Simulation summary

Task: estimate the AMSET without the carriers' screening of phonons (r2SCAN's bands fitted to HSE06's, with spin-orbit coupling) result for Y$_{3}$ScO$_{6}$ (R3, no. 146) (temperature: 600, bands: hse06, carriers: holes, doping: 19).
Answer: relative contribution of polar optical phonons to hole scattering in the pure crystal at 600 K 71 %, intrinsic hole–polar-phonon scattering rate at 600 K 226.8 per ps, AMSET-predicted p-type electrical conductivity at a carrier density of 10¹⁹ cm⁻³ and T = 600 K 1 S/cm and AMSET thermopower at 600 K for 10¹⁹ cm⁻³ hole doping 646 uV/K